Ag₂As₂S₃TeSe₂ in Cm, no. 8; PET-OMat-S (machine-learned potential); formation energy: 0.0 eV/atom
Zn₂SiO₄ in Pbam, no. 55; r2SCAN+D3(BJ); formation energy: -2.1 eV/atom; vs experiment: Zn2SiO4 (R-3): formation enthalpy = -1636.7 kJ/mol (298 K)
In₂AlP₂As in Cm, no. 8; GGA-PBE; formation energy: -0.3 eV/atom
In₂Te₅ in I4/m, no. 87; SevenNet-l3i5 (machine-learned potential); formation energy: -0.2 eV/atom; vs experiment: In2Te5 (phase not stated): formation enthalpy = -175.3 kJ/mol (298.15 K)
Al₂NP in P3m1, no. 156; r²SCAN; formation energy: -0.8 eV/atom
As₄P₃Br₃ in Cm, no. 8; LDA (remark: doubtful: it includes the strain energy of another functional's geometry); formation energy: -0.2 eV/atom
MoSiC₂ in P3m1, no. 156; GGA-PBE; formation energy: 0.2 eV/atom
CoNiSi₄ in R3̄m, no. 166; LDA (remark: doubtful: it includes the strain energy of another functional's geometry); formation energy: -0.5 eV/atom